First-principles data

Within HSE06, monoclinic O4SiSr2 (remark: without LO-TO splitting) is found to have a top zone-centre optical mode of 974 cm-1.